La4MgN4Zn (space group Cmmm, orthorhombic) by WC (remark: doubtful: the cell and its end members may not have kept one structure) -> energy of mixing from MgLa2N2 and ZnLa2N2 in the I4/mmm structure 11.10 meV/atom